Computed values

Crystal & Space group & Theory & Result \\
\hline
SbP$_{4}$O$_{12}$ & C2/c & r2SCAN & mean Bader effective charge Q$_{B}$ of Sb 2.66 e; mean Bader effective charge Q$_{B}$ of P 3.88 e; mean Bader effective charge Q$_{B}$ of O -1.52 e \\
Ti2Ni2Cu & P4/mbm & r2SCAN & mean Bader effective charge Q$_{B}$ of Ti 1.41 e; mean Bader effective charge Q$_{B}$ of Ni -1.17 e; mean Bader effective charge Q$_{B}$ of Cu -0.47 e \\
Ca$_{3}$PtAu & P2$_{1}$/c & r2SCAN & mean Bader effective charge Q$_{B}$ of Ca 1.32 e; mean Bader effective charge Q$_{B}$ of Pt -2.06 e; mean Bader effective charge Q$_{B}$ of Au -1.91 e \\
KYP$_{2}$S$_{6}$ & P$\bar{1}$ & r2SCAN & mean Bader effective charge Q$_{B}$ of K 0.84 e; mean Bader effective charge Q$_{B}$ of Y 2.06 e; mean Bader effective charge Q$_{B}$ of P 1.37 e; mean Bader effective charge Q$_{B}$ of S -0.94 e \\
YBiHgO4 & C2/m & r2SCAN & mean Bader effective charge Q$_{B}$ of Y 2.24 e; mean Bader effective charge Q$_{B}$ of Bi 1.97 e; mean Bader effective charge Q$_{B}$ of Hg 0.87 e; mean Bader effective charge Q$_{B}$ of O -1.27 e \\
Ti$_{3}$Pt$_{4}$Zn$_{2}$ & C2/m & r2SCAN & mean Bader effective charge Q$_{B}$ of Ti 1.60 e; mean Bader effective charge Q$_{B}$ of Pt -1.31 e; mean Bader effective charge Q$_{B}$ of Zn 0.22 e \\
YCu$_{2}$ZnGa & Imm2 & r2SCAN & mean Bader effective charge Q$_{B}$ of Y 1.74 e; mean Bader effective charge Q$_{B}$ of Cu -0.54 e; mean Bader effective charge Q$_{B}$ of Zn -0.15 e; mean Bader effective charge Q$_{B}$ of Ga -0.51 e \\
Ba2SrMg3 & P4/mmm & r2SCAN & mean Bader effective charge Q$_{B}$ of Ba 0.90 e; mean Bader effective charge Q$_{B}$ of Sr 1.13 e; mean Bader effective charge Q$_{B}$ of Mg -0.98 e \\
ZrGe & Cmcm & r2SCAN & mean Bader effective charge Q$_{B}$ of Zr 1.34 e; mean Bader effective charge Q$_{B}$ of Ge -1.34 e \\
MnRh$_{3}$Al$_{2}$ & P$\bar{3}$m1 & r2SCAN & mean Bader effective charge Q$_{B}$ of Mn 0.85 e; mean Bader effective charge Q$_{B}$ of Rh -1.61 e; mean Bader effective charge Q$_{B}$ of Al 2.00 e \\
FrTaN$_{2}$ & I$\bar{4}$2d & r2SCAN & mean Bader effective charge Q$_{B}$ of Fr 0.81 e; mean Bader effective charge Q$_{B}$ of Ta 2.49 e; mean Bader effective charge Q$_{B}$ of N -1.65 e \\
Sr$_{4}$MgFe$_{2}$O$_{6}$S$_{2}$ & P$\bar{4}$m2 & r2SCAN & mean Bader effective charge Q$_{B}$ of Sr 1.58 e; mean Bader effective charge Q$_{B}$ of Mg 1.66 e; mean Bader effective charge Q$_{B}$ of Fe 1.71 e; mean Bader effective charge Q$_{B}$ of O -1.36 e; mean Bader effective charge Q$_{B}$ of S -1.60 e \\